Formula & Space group & Case & Method & Remark & Result \\
\hline
triclinic Zr5TiC6 & P-1 & - & HISS & - & density of states within about 0.4 eV of the Fermi level 0.091 states/eV per atom \\
orthorhombic Nb13Rh3 & Amm2 & neutral vacancy on the Nb sublattice (site 7 of 7), 32-atom cell & HSE06 & - & density of states within about 0.4 eV of the Fermi level 0.693 states/eV per atom \\
L12 TiAl3 & Pm-3m & Na substituting for Ti, 1 in 8 & HSE06 & - & density of states within about 0.4 eV of the Fermi level 0.377 states/eV per atom \\
BaMg6Ga4 & P-6m2 & neutral Mg-on-Ga antisite (9-fold site), 33-atom cell & PBEsol & - & density of states within about 0.4 eV of the Fermi level 0.351 states/eV per atom \\
trigonal W3VS4Se4 & P3m1 & neutral vacancy on the W sublattice (next to 6 Se), 36-atom cell & mBEEF & - & density of states within about 0.4 eV of the Fermi level 0.292 states/eV per atom; spin polarisation near the Fermi level -7.20 %; net spin moment of the cell 3.807 μB; largest spin moment on one atom 1.187 μB \\
monoclinic Mg4Pt2PdIn & C2/m & - & r2SCAN-L & - & density of states within about 0.4 eV of the Fermi level 0.290 states/eV per atom \\
Fe3Co5Pd2 & P3m1 & Cu substituting for Fe (site 2 of 3), 16.7% Cu & r2SCAN & - & density of states within about 0.4 eV of the Fermi level 0.930 states/eV per atom; spin polarisation near the Fermi level -70.45 %; net spin moment of the cell 33.11 μB; largest spin moment on one atom 2.876 μB \\
AlB2-type TiB2 & P6/mmm & Ir substituting for Ti, 1 in 8 & MS1 & - & density of states within about 0.4 eV of the Fermi level 0.227 states/eV per atom \\
tetragonal PtPd2In & P4/mmm & Au replacing Pd, 6.25% Au & AM05 & - & density of states within about 0.4 eV of the Fermi level 0.738 states/eV per atom \\
tetragonal LaRhPdSi2 & I-4m2 & neutral Rh on the Si site, 25-atom cell & r2SCAN & - & density of states within about 0.4 eV of the Fermi level 0.634 states/eV per atom \\
monoclinic HfNb2Si2C5 & Cm & - & SCAN+rVV10 & - & density of states within about 0.4 eV of the Fermi level 0.309 states/eV per atom \\
Ni4AgCu4Sn3 & Cm & - & r2SCAN+SOC & - & density of states within about 0.4 eV of the Fermi level 0.477 states/eV per atom \\
orthorhombic VMo11 & Immm & - & HSE06 & - & density of states within about 0.4 eV of the Fermi level 0.432 states/eV per atom \\
orthorhombic SrPdIn & Pnma & - & PBEsol & - & density of states within about 0.4 eV of the Fermi level 0.523 states/eV per atom \\
CdSn2Se3 & I4/mmm & - & TM & - & density of states within about 0.4 eV of the Fermi level 0.122 states/eV per atom \\
tetragonal Ti4AgAl5 & P4/mmm & - & r2SCAN+SOC & - & density of states within about 0.4 eV of the Fermi level 0.660 states/eV per atom \\
cubic ZrNbAl4 & F-43m & Hf replacing Zr, 1 in 4 & WC & - & density of states within about 0.4 eV of the Fermi level 0.435 states/eV per atom \\
monoclinic Ag7Cu2 & C2/m & neutral vacancy on the Cu sublattice, 36-atom cell & PBEsol & - & density of states within about 0.4 eV of the Fermi level 0.302 states/eV per atom \\
tetragonal Ti4In2C & I4_1/amd & - & r2SCAN+D3(BJ)-ATM & - & density of states within about 0.4 eV of the Fermi level 0.720 states/eV per atom \\
orthorhombic Hf2AlGa5 & Cmmm & - & HSEsol & - & density of states within about 0.4 eV of the Fermi level 0.232 states/eV per atom \\
hexagonal Mg3In & P6_3/mmc & - & r2SCAN+rVV10 & - & density of states within about 0.4 eV of the Fermi level 0.409 states/eV per atom \\
tetragonal MgLa2CBi & P4/mmm & neutral vacancy on the Mg sublattice, 40-atom cell & HSE06 & doubtful & density of states within about 0.4 eV of the Fermi level 0.290 states/eV per atom \\
trigonal CaLaAl2Si2 & P-3m1 & Hf replacing Ca, 1 in 4 & HSE06 & - & density of states within about 0.4 eV of the Fermi level 0.275 states/eV per atom \\
La2Ag3InAl4 & P-4m2 & Zn substituting for Ag (5-fold site), 1 in 12 & r2SCAN & - & density of states within about 0.4 eV of the Fermi level 0.412 states/eV per atom \\